Computed values

compound, symmetry, system, method, remark, isotropic part of the ²⁹Si hyperfine tensor [MHz], anisotropic HF interaction constant b for ²⁹Si (defined by A∥ = a + 2b) [MHz]
diamond cubic Si, Fd-3m, "Pd on Si's site, charge +1, spin 1/2, about C3v symmetry, nucleus: Si with 4 Si at 2.34 to 2.37 Å, 6.1 Å from the atom with the most spin, mean of 3 alike", PBEsol on HSE06 geometries, the isotropic part lacks core polarization, -17.4, -4.18